Computed values

Within HSE12+SOC, the orthorhombic MgBa3Ge2(010) surface (space group Ibam) (23.0 Å thick film) (remark: doubtful: it includes the strain energy of another functional's geometry) is found to have a surface energy of 0.41 J/m².
The (010) surface of Li3BrI2 (space group Imm2) (13.1 Å film) was studied in hybrid DFT (HSE06), where its surface energy equals 0.13 J/m².